BEEF-vdW predicts that yttrium replacing zirconium in ZrIr₂In [P4/mmm] (1 in 8) has a density of electronic states g(E) within roughly 0.4 eV on either side of the Fermi level of 0.386 states/eV per atom.
r²SCAN predicts that Ga₂AlN₂As [Imm2] has a density of electronic states g(E) within roughly 0.4 eV on either side of the Fermi level of 0.079 states/eV per atom.
MS-B86bl gives L21 MnCo₂Sn a density of electronic states g(E) within roughly 0.4 eV on either side of the Fermi level of 0.512 states/eV per atom, a spin polarization near the Fermi level of 30.91 % and a maximum site-projected spin moment of 3.337 μB. Experiment gives it an ordered moment of 3.6 μB (L2_1, for Mn).
PBEsol gives sulfur replacing boron in ruthenium diboride (RuB₂) [Pmmn] (1 in 16) a density of electronic states g(E) within roughly 0.4 eV on either side of the Fermi level of 0.280 states/eV per atom.
PBEsol gives EuCu₃Mn₄O₁₂ [Im3̄] (remark: not the ground state) a density of electronic states g(E) within roughly 0.4 eV on either side of the Fermi level of 0.578 states/eV per atom, a spin polarization near the Fermi level of 62.18 % and a maximum site-projected spin moment of 6.256 μB.
optB88-vdW gives a neutral iron vacancy in MgFeRh₄Al₂ [P4/mmm] (32-atom cell) a density of electronic states g(E) within roughly 0.4 eV on either side of the Fermi level of 0.451 states/eV per atom, a spin polarization near the Fermi level of 4.35 %, a cell spin magnetic moment of 12.22 μB and a maximum site-projected spin moment of 3.065 μB.
PBEsol predicts that BaTa₃NbO₆ [Pmmm] has a density of electronic states g(E) within roughly 0.4 eV on either side of the Fermi level of 0.223 states/eV per atom and an E_mix (ref. BaNb₄O₆ and BaTa₄O₆, both P4/mmm) of -4.226 meV/atom.
GAM gives Hf₄ZrN₄ [I4/m] a density of electronic states g(E) within roughly 0.4 eV on either side of the Fermi level of 0.379 states/eV per atom.